First-principles data

| compound | system | theory | remark | result |
|---|---|---|---|---|
| gaseous BMe2(NMe3) | name: dimethyl(trimethylamine)boron | r²SCAN-D4//ωB97X-D3(BJ) | not checked against measurements | ionisation energy (vertical) 5.25 eV; AIE 4.35 eV |
| gaseous TiClI | name: chloroiodotitanium | ωB97M-V//ωB97X-D3(BJ) | - | ionisation energy (vertical) 8.36 eV |
| gaseous Ta(NMe2) | name: (dimethylamido)tantalum | B2GP-PLYP-D3(BJ)//ωB97X-D3(BJ) | not checked against measurements; spin-contaminated; not a one-electron transition, so may not be a spectrum's first strong band | ionisation energy (vertical) 6.56 eV |
| gaseous [CuF]2 | name: copper monofluoride dimer | ωB97M-V//ωB97X-D3(BJ) | the double hybrid and the other functionals disagree | ionisation energy (vertical) 9.28 eV |
| gaseous [GaI3]2 | name: gallium triiodide dimer | r²SCAN-D4//ωB97X-D3(BJ) | this method's mean absolute error is over its lab check's limit | ionisation energy (vertical) 8.43 eV |
| gaseous ScF3 | name: scandium trifluoride | B2GP-PLYP-D3(BJ)//ωB97X-D3(BJ) | not checked against measurements | ionisation energy (vertical) 14.16 eV; EA_vert 0.79 eV; EA (adiabatic) 1.01 eV; anion vertical electron detachment energy (VEDE) 1.28 eV |
| gaseous GeCl(NH2) | name: amidochlorogermanium | PBE0-D3(BJ)//ωB97X-D3(BJ) | not checked against measurements | ionisation energy (vertical) 9.84 eV; AIE 9.41 eV; EA_vert 0.13 eV; EA (adiabatic) 0.57 eV; anion vertical electron detachment energy (VEDE) 1.35 eV |
| gaseous InMe2(OiPr) | name: isopropoxodimethylindium | PBE0-D3(BJ)//ωB97X-D3(BJ) | not checked against measurements | ionisation energy (vertical) 8.72 eV; AIE 7.92 eV; EA (adiabatic) 0.55 eV; anion vertical electron detachment energy (VEDE) 1.39 eV |
| gaseous AlH(CF3) | name: hydrido(trifluoromethyl)aluminium | r²SCAN-D4//ωB97X-D3(BJ) | not checked against measurements | ionisation energy (vertical) 8.61 eV; ionization energy (adiabatic, cation rearranged) 6.32 eV; EA_vert 1.21 eV; EA (adiabatic) 1.68 eV; anion vertical electron detachment energy (VEDE) 2.02 eV |
| gaseous Si(NH2)(OMe)2 | name: amidodimethoxosilicon | r²SCAN-D4//ωB97X-D3(BJ) | not checked against measurements | ionisation energy (vertical) 7.58 eV; AIE 5.95 eV; EA_vert 0.23 eV; EA (adiabatic) 1.01 eV; anion vertical electron detachment energy (VEDE) 1.87 eV |
| gaseous AlH(OH2) | name: aquahydridoaluminium | ωB97M-V//ωB97X-D3(BJ) | not checked against measurements; a structure keeps a stray imaginary mode | ionisation energy (vertical) 7.10 eV; AIE 6.88 eV; adiabatic electron affinity (anion is a weakly bound complex of fragments) 0.08 eV |
| gaseous AlMe2(CF3) | name: dimethyl(trifluoromethyl)aluminium | ωB97M-V//ωB97X-D3(BJ) | - | ionisation energy (vertical) 10.64 eV; AIE 9.40 eV |
| gaseous RhH2F | name: fluorodihydridorhodium | PBE0-D3(BJ)//ωB97X-D3(BJ) | not checked against measurements; a species has a lower, rearranged form | ionisation energy (vertical) 9.95 eV; EA_vert 1.04 eV; EA (adiabatic) 2.20 eV |
| gaseous MoO2Cl(NEt2) | name: chloro(diethylamido)dioxomolybdenum | r²SCAN-D4//ωB97X-D3(BJ) | not checked against measurements | ionisation energy (vertical) 9.07 eV; EA_vert 0.47 eV; EA (adiabatic) 1.45 eV; anion vertical electron detachment energy (VEDE) 2.30 eV |
| gaseous AgCl(PMe3) | name: chloro(trimethylphosphine)silver | ωB97M-V//ωB97X-D3(BJ) | not checked against measurements | ionisation energy (vertical) 9.02 eV; AIE 8.66 eV |
| gaseous Ni(CO)3(NH3) | name: amminetricarbonylnickel | B2GP-PLYP-D3(BJ)//ωB97X-D3(BJ) | not checked against measurements; the double hybrid and the other functionals disagree; an electronic state is unsure | ionisation energy (vertical) 9.52 eV |
| gaseous Te(iPr) | name: isopropyltellurium | B2GP-PLYP-D3(BJ)//ωB97X-D3(BJ) | not checked against measurements; a structure keeps a stray imaginary mode | ionisation energy (vertical) 8.05 eV; AIE 8.04 eV; EA_vert 1.65 eV; EA (adiabatic) 1.70 eV |
| gaseous RuFCl | name: chlorofluororuthenium | PBE0-D3(BJ)//ωB97X-D3(BJ) | not checked against measurements | ionisation energy (vertical) 10.29 eV; AIE 10.01 eV; EA_vert 2.07 eV; EA (adiabatic) 2.14 eV; anion vertical electron detachment energy (VEDE) 2.25 eV |
| gaseous Sb(NMe2)3 | name: tris(dimethylamido)antimony | ωB97M-V//ωB97X-D3(BJ) | not checked against measurements | ionisation energy (vertical) 7.60 eV; AIE 7.11 eV |
| gaseous AsI3 | name: arsenic triiodide | CCSD(T)//ωB97X-D3(BJ) | - | ionisation energy (vertical) 9.01 eV |
| gaseous Mo(allyl)(CO)2 | name: (allyl)dicarbonylmolybdenum | r²SCAN-D4//ωB97X-D3(BJ) | not checked against measurements; a ground state's spin is unsure | ionisation energy (vertical) 7.31 eV; AIE 6.82 eV; EA_vert 1.48 eV; EA (adiabatic) 1.86 eV |
| gaseous SiF3(acac) | name: (acetylacetonato)trifluorosilane | PBE0-D3(BJ)//ωB97X-D3(BJ) | not checked against measurements | ionisation energy (vertical) 9.94 eV; ionization energy (adiabatic, cation rearranged) 9.26 eV; EA_vert 0.81 eV; EA (adiabatic) 1.25 eV; anion vertical electron detachment energy (VEDE) 1.66 eV |
| gaseous GeEt4 | name: tetraethylgermane | PBE0-D3(BJ)//ωB97X-D3(BJ) | not checked against measurements | ionisation energy (vertical) 8.96 eV; AIE 8.16 eV |
| gaseous GeBr | name: bromogermylidyne radical | r²SCAN-D4//ωB97X-D3(BJ) | not checked against measurements | ionisation energy (vertical) 7.49 eV; AIE 7.40 eV; EA_vert 1.32 eV; EA (adiabatic) 1.47 eV; anion vertical electron detachment energy (VEDE) 1.61 eV |
| gaseous Hf(CH2SiMe3)Cl3 | name: trichloro(trimethylsilylmethyl)hafnium | PBE0-D3(BJ)//ωB97X-D3(BJ) | not checked against measurements | ionisation energy (vertical) 9.53 eV; ionization energy (adiabatic, cation rearranged) 8.83 eV; EA_vert 0.23 eV; EA (adiabatic) 0.79 eV; anion vertical electron detachment energy (VEDE) 1.90 eV |
| gaseous GePhCl3 | name: trichloro(phenyl)germane | r²SCAN-D4//ωB97X-D3(BJ) | not checked against measurements | ionisation energy (vertical) 9.53 eV; AIE 9.31 eV; EA (adiabatic) 1.48 eV; anion vertical electron detachment energy (VEDE) 3.10 eV |
| gaseous In(NEtMe)3 | name: tris(ethylmethylamido)indium | ωB97M-V//ωB97X-D3(BJ) | not checked against measurements | ionisation energy (vertical) 7.32 eV; AIE 6.77 eV; EA (adiabatic) 0.84 eV; anion vertical electron detachment energy (VEDE) 1.75 eV |
| gaseous Sn(NCO)4 | name: tetrakis(isocyanato)tin | PBE0-D3(BJ)//ωB97X-D3(BJ) | not checked against measurements | ionisation energy (vertical) 10.89 eV; AIE 10.74 eV; EA_vert 0.87 eV; EA (adiabatic) 2.58 eV; anion vertical electron detachment energy (VEDE) 4.19 eV |
| gaseous NEt3 | name: triethylamine | CCSD(T)//ωB97X-D3(BJ) | - | ionisation energy (vertical) 8.05 eV; AIE 7.41 eV |
| gaseous PMe2Ph | name: dimethyl(phenyl)phosphine | B2GP-PLYP-D3(BJ)//ωB97X-D3(BJ) | not checked against measurements | ionisation energy (vertical) 8.06 eV; AIE 7.40 eV |
| gaseous SF2 | name: sulfur difluoride | B2GP-PLYP-D3(BJ)//ωB97X-D3(BJ) | not checked against measurements | ionisation energy (vertical) 10.20 eV; anion vertical electron detachment energy (VEDE) 3.13 eV |
| gaseous SnCl3 | name: tin trichloride | ωB97M-V//ωB97X-D3(BJ) | not checked against measurements | ionisation energy (vertical) 9.64 eV; AIE 8.67 eV; EA_vert 3.30 eV; EA (adiabatic) 4.09 eV; anion vertical electron detachment energy (VEDE) 4.57 eV |